ilmenite-type ZnTiO₃(0001) slab [R3̄, #148], 9.2 Å film by HSEsol => theoretical smallest direct gap 4.955 eV; vs experimental value: bulk ZnTiO3 (R-3): band gap = 3.1 eV
InAlO3 [R32], W substituting for In, 1 in 8 by DFT-PBE => substitution energy 1.76 eV